Calculated properties

With r2SCAN+rVV10//rev-vdW-DF2, we obtain for the sublimation Ta2(NEt2)4Cl6(s) → Ta2(NEt2)4Cl6(g) (molecular crystal, space group P-1, 2 formula units per primitive cell) (remark: the same calculation in rev-vdW-DF2 missed its lab check on differences between like compounds) a static sublimation energy without vibrational contributions of 184.3 kJ mol⁻¹ and a sublimation enthalpy at 298 K from the static energy with a −2RT correction of 179.3 kJ mol⁻¹.
With rev-vdW-DF2, we obtain for solid Mo(C12H18)(CO)3 (C12H18 has SMILES Cc1c(C)c(C)c(C)c(C)c1C) (molecular crystal, space group Pbca, 8 formula units per primitive cell, hypothetical packing copied from the Cr analogue) (remark: this method missed its lab check on differences between like compounds; this functional's sublimation energies depend on the pseudopotentials) a static sublimation energy without vibrational contributions of 129.3 kJ mol⁻¹, a sublimation enthalpy at 298 K from the static energy with a −2RT correction of 124.4 kJ mol⁻¹, a cohesive energy of the crystal relative to unrelaxed molecules of 132.7 kJ mol⁻¹ and a conformational energy change from the in-crystal to the relaxed gas-phase geometry of -3.4 kJ mol⁻¹.
Calculations on solid Zr(C14H20OSi2)Br2 (C14H20OSi2 has SMILES C[Si](C)(O[Si](C)(C)[c-]1cccc1)[c-]1cccc1) (P21/c molecular crystal with 4 formula units in the primitive unit cell) with r2SCAN-D4//rev-vdW-DF2 (remark: the same calculation in rev-vdW-DF2 missed its lab check on differences between like compounds) yield a static sublimation energy without vibrational contributions of 122.5 kJ mol⁻¹, a sublimation enthalpy at 298 K from the static energy with a −2RT correction of 117.6 kJ mol⁻¹ and a D4 London dispersion contribution to the sublimation energy (no vibrations) of 74.5 kJ mol⁻¹.
Calculations on solid Y(C8H17N2)3 (C8H17N2 has SMILES CC[N-]C(C)=NC(C)(C)C) (molecular crystal, space group P21/c, 4 formula units per primitive cell, hypothetical packing copied from the Gd analogue) with r2SCAN-D4//rev-vdW-DF2 (remark: the same calculation in rev-vdW-DF2 missed its lab check on differences between like compounds) yield a static sublimation energy without vibrational contributions of 135.5 kJ mol⁻¹, a sublimation enthalpy at 298 K from the static energy with a −2RT correction of 130.5 kJ mol⁻¹ and a D4 London dispersion contribution to the sublimation energy (no vibrations) of 97.2 kJ mol⁻¹.
With rev-vdW-DF2, we obtain for the sublimation Ta2Cl10(s) → Ta2Cl10(g) (molecular crystal, space group C2/m, 3 formula units per primitive cell) (remark: this method missed its lab check on differences between like compounds; this functional's sublimation energies depend on the pseudopotentials) a static sublimation energy without vibrational contributions of 121.2 kJ mol⁻¹, a ΔH_sub(298 K) of 116.1 kJ mol⁻¹, a cohesive energy of the crystal relative to unrelaxed molecules of 121.7 kJ mol⁻¹ and a conformational energy change from the in-crystal to the relaxed gas-phase geometry of -0.4 kJ mol⁻¹.
Calculations on solid C9H18N3O6Sb (SMILES CN(C)C(=O)[O][Sb]([O]C(=O)N(C)C)[O]C(=O)N(C)C) (P21/c molecular crystal with 4 formula units in the primitive unit cell) with r2SCAN+rVV10//rev-vdW-DF2 (remark: the same calculation in rev-vdW-DF2 missed its lab check on differences between like compounds) yield a static sublimation energy without vibrational contributions of 158.2 kJ mol⁻¹ and a sublimation enthalpy at 298 K from the static energy with a −2RT correction of 153.2 kJ mol⁻¹.
Calculations on solid Ru(C11H16N)2 (molecular crystal, space group P21212, 2 formula units per primitive cell, hypothetical packing copied from the Fe analogue) with r2SCAN+rVV10//rev-vdW-DF2 (remark: the same calculation in rev-vdW-DF2 missed its lab check on differences between like compounds) yield a static sublimation energy without vibrational contributions of 138.0 kJ mol⁻¹ and a sublimation enthalpy at 298 K from the static energy with a −2RT correction of 133.1 kJ mol⁻¹.
Calculations on the sublimation Ga2(NEt2)2(tBu)2Cl2(s) → Ga2(NEt2)2(tBu)2Cl2(g) (crystal of discrete molecules packed in P-1, 1 f.u. in the primitive cell) with r2SCAN+rVV10//rev-vdW-DF2 (remark: the same calculation in rev-vdW-DF2 missed its lab check on differences between like compounds) yield a static sublimation energy without vibrational contributions of 142.6 kJ mol⁻¹ and a ΔH_sub(298 K) of 139.7 kJ mol⁻¹.
Calculations on solid In(dmap)2Cl (molecular crystal, space group P-1, 2 formula units per primitive cell, hypothetical packing copied from the Ga analogue) with rev-vdW-DF2 (remark: this method missed its lab check on differences between like compounds; this functional's sublimation energies depend on the pseudopotentials) yield a static sublimation energy without vibrational contributions of 113.9 kJ mol⁻¹, a sublimation enthalpy at 298 K from the static energy with a −2RT correction of 108.9 kJ mol⁻¹, a cohesive energy of the crystal relative to unrelaxed molecules of 117.9 kJ mol⁻¹ and a conformational energy change from the in-crystal to the relaxed gas-phase geometry of -4.0 kJ mol⁻¹.
With r2SCAN+rVV10//rev-vdW-DF2, we obtain for solid Ga(C5H6ClO2)3 (C5H6ClO2 has SMILES CC(=O)C(Cl)=C(C)[O-]) (hypothetical C2/c molecular crystal with 2 formula units in the primitive cell, packing taken from the Al analog) (remark: the same calculation in rev-vdW-DF2 missed its lab check on differences between like compounds) a static sublimation energy without vibrational contributions of 157.6 kJ mol⁻¹ and a sublimation enthalpy at 298 K from the static energy with a −2RT correction of 152.6 kJ mol⁻¹.
With r2SCAN-D4//rev-vdW-DF2, we obtain for the sublimation Cu2(C10H19N2)2(s) → Cu2(C10H19N2)2(g) (C10H19N2 has SMILES CC(C)(C)N=C1CCC(C)(C)[N-]1) (P21/c molecular crystal with 2 formula units in the primitive unit cell) (remark: the same calculation in rev-vdW-DF2 missed its lab check on differences between like compounds) a static sublimation energy without vibrational contributions of 142.7 kJ mol⁻¹, a ΔH_sub(298 K) of 139.8 kJ mol⁻¹ and a D4 London dispersion contribution to the sublimation energy (no vibrations) of 97.2 kJ mol⁻¹.
With rev-vdW-DF2, we obtain for solid C12H24Si3 (SMILES C[Si](C)(C)C#C[Si](C)(C)C#C[Si](C)(C)C) (molecular crystal, space group Fdd2, 2 formula units per primitive cell) (remark: this method missed its lab check on differences between like compounds; this functional's sublimation energies depend on the pseudopotentials) a static sublimation energy without vibrational contributions of 115.6 kJ mol⁻¹, a sublimation enthalpy at 298 K from the static energy with a −2RT correction of 110.6 kJ mol⁻¹, a cohesive energy of the crystal relative to unrelaxed molecules of 119.1 kJ mol⁻¹ and a conformational energy change from the in-crystal to the relaxed gas-phase geometry of -3.5 kJ mol⁻¹.
With PBE0-D4//rev-vdW-DF2, we obtain for GeI4(s) (molecular crystal, space group Pa-3, 8 formula units per primitive cell, hypothetical packing copied from the Si analogue) (remark: the same calculation in rev-vdW-DF2 missed its lab check on differences between like compounds) a static sublimation energy without vibrational contributions of 100.4 kJ mol⁻¹, a ΔH_sub(298 K) of 95.5 kJ mol⁻¹ and a D4 London dispersion contribution to the sublimation energy (no vibrations) of 108.5 kJ mol⁻¹.
Calculations on the sublimation of crystalline Ga2I6 as intact molecules (P21/c molecular crystal with 2 formula units in the primitive unit cell) with r2SCAN-D4//rev-vdW-DF2 (remark: the same calculation in rev-vdW-DF2 missed its lab check on differences between like compounds) yield a static sublimation energy without vibrational contributions of 103.6 kJ mol⁻¹, a ΔH_sub(298 K) of 98.7 kJ mol⁻¹ and a D4 London dispersion contribution to the sublimation energy (no vibrations) of 68.9 kJ mol⁻¹.
Calculations on solid Mo(C5Me5)(CH2SiMe3)O2 (CH2SiMe3 has SMILES C[Si](C)(C)[CH2-]) (molecular crystal, space group Pnma, 4 formula units per primitive cell, hypothetical packing copied from the W analogue) with r2SCAN+rVV10//rev-vdW-DF2 (remark: the same calculation in rev-vdW-DF2 missed its lab check on differences between like compounds) yield a static sublimation energy without vibrational contributions of 129.0 kJ mol⁻¹ and a sublimation enthalpy at 298 K from the static energy with a −2RT correction of 124.0 kJ mol⁻¹.
With r2SCAN-D4//rev-vdW-DF2, we obtain for solid Al(C14H26N3)(Me)2 (C14H26N3 has SMILES CC(C)(C)NCc1ccc(CNC(C)(C)C)[n-]1) (molecular crystal, space group P-1, 2 formula units per primitive cell) (remark: the same calculation in rev-vdW-DF2 missed its lab check on differences between like compounds) a static sublimation energy without vibrational contributions of 126.6 kJ mol⁻¹, a sublimation enthalpy at 298 K from the static energy with a −2RT correction of 121.6 kJ mol⁻¹ and a D4 London dispersion contribution to the sublimation energy (no vibrations) of 74.2 kJ mol⁻¹.
With r2SCAN+rVV10//rev-vdW-DF2, we obtain for the sublimation 1/2 Ga2(C7H13N2)2(Me)4(s) → GaC9H19N2(g) (C7H13N2 has SMILES CC(C)[N-]C1=NCCC1) (hypothetical P21/c molecular crystal with 2 formula units in the primitive cell, packing taken from the Al analog) (remark: the same calculation in rev-vdW-DF2 missed its lab check on differences between like compounds) a static sublimation energy without vibrational contributions of 128.4 kJ mol⁻¹ and a ΔH_sub(298 K) of 121.5 kJ mol⁻¹.
With PBE0-D4//rev-vdW-DF2, we obtain for solid W(C5Me5)(CH2SiMe3)O2 (CH2SiMe3 has SMILES C[Si](C)(C)[CH2-]) (molecular crystal, orthorhombic, sp. gr. Pnma, 4 f.u. per unit cell) (remark: the same calculation in rev-vdW-DF2 missed its lab check on differences between like compounds) a static sublimation energy without vibrational contributions of 115.0 kJ mol⁻¹, a sublimation enthalpy at 298 K from the static energy with a −2RT correction of 110.0 kJ mol⁻¹ and a D4 London dispersion contribution to the sublimation energy (no vibrations) of 117.3 kJ mol⁻¹.
Calculations on solid C3H6Cl6Si3 (SMILES Cl[Si]1(Cl)C[Si](Cl)(Cl)C[Si](Cl)(Cl)C1) (P-1 molecular crystal with 2 formula units in the primitive unit cell) with rev-vdW-DF2 (remark: this method missed its lab check on differences between like compounds; this functional's sublimation energies depend on the pseudopotentials) yield a static sublimation energy without vibrational contributions of 107.5 kJ mol⁻¹, a ΔH_sub(298 K) of 103.1 kJ mol⁻¹, a cohesive energy of the crystal relative to unrelaxed molecules of 111.7 kJ mol⁻¹ and a conformational energy change from the in-crystal to the relaxed gas-phase geometry of -4.1 kJ mol⁻¹.
With r2SCAN+rVV10//rev-vdW-DF2, we obtain for solid CH8BN (SMILES [BH3-][NH2+]C) (molecular crystal, orthorhombic, sp. gr. Pnma, 4 f.u. per unit cell) (remark: the same calculation in rev-vdW-DF2 missed its lab check on differences between like compounds) a static sublimation energy without vibrational contributions of 92.8 kJ mol⁻¹ and a ΔH_sub(298 K) of 87.3 kJ mol⁻¹.
With rev-vdW-DF2, we obtain for the sublimation Ga2(C5H9O2)2(Et)4(s) → Ga2(C5H9O2)2(Et)4(g) (C5H9O2 has SMILES [O-]CC1CCCO1) (hypothetical P21/c molecular crystal with 4 formula units in the primitive cell, packing taken from the Al analog) (remark: this method missed its lab check on differences between like compounds; this functional's sublimation energies depend on the pseudopotentials) a static sublimation energy without vibrational contributions of 134.5 kJ mol⁻¹, a sublimation enthalpy at 298 K from the static energy with a −2RT correction of 129.5 kJ mol⁻¹, a cohesive energy of the crystal relative to unrelaxed molecules of 147.3 kJ mol⁻¹ and a conformational energy change from the in-crystal to the relaxed gas-phase geometry of -12.9 kJ mol⁻¹.
Calculations on the sublimation 1/2 Al2(C7H13N2)2(Me)4(s) → AlC9H19N2(g) (C7H13N2 has SMILES CC(C)[N-]C1=NCCC1) (P21/c molecular crystal with 2 formula units in the primitive unit cell) with r2SCAN-D4//rev-vdW-DF2 (remark: the same calculation in rev-vdW-DF2 missed its lab check on differences between like compounds) yield a static sublimation energy without vibrational contributions of 122.6 kJ mol⁻¹ and a ΔH_sub(298 K) of 115.5 kJ mol⁻¹.
With PBE0-D4//rev-vdW-DF2, we obtain for the sublimation Zn2(C9H18NO)2(Et)2(s) → Zn2(C9H18NO)2(Et)2(g) (C9H18NO has SMILES CC1(C)CCCC(C)(C)N1[O-]) (C2/c molecular crystal with 2 formula units in the primitive unit cell) (remark: the same calculation in rev-vdW-DF2 missed its lab check on differences between like compounds) a static sublimation energy without vibrational contributions of 122.7 kJ mol⁻¹, a sublimation enthalpy at 298 K from the static energy with a −2RT correction of 117.7 kJ mol⁻¹ and a D4 London dispersion contribution to the sublimation energy (no vibrations) of 144.7 kJ mol⁻¹.
Calculations on solid Ru(C16H36Si4)(CO)3 (C16H36Si4 has SMILES C[Si](C)(C)C1=C([Si](C)(C)C)C([Si](C)(C)C)=C1[Si](C)(C)C) (P21/c molecular crystal with 4 formula units in the primitive unit cell) with r2SCAN+rVV10//rev-vdW-DF2 (remark: the same calculation in rev-vdW-DF2 missed its lab check on differences between like compounds) yield a static sublimation energy without vibrational contributions of 134.7 kJ mol⁻¹ and a sublimation enthalpy at 298 K from the static energy with a −2RT correction of 129.7 kJ mol⁻¹.